First-principles data

With HSE06, we obtain for the Cl_F defect (site 1 of 3) in a sheet of In3SeF7 (1-in-21 replacement) (remark: doubtful) an electron affinity of 3.89 eV.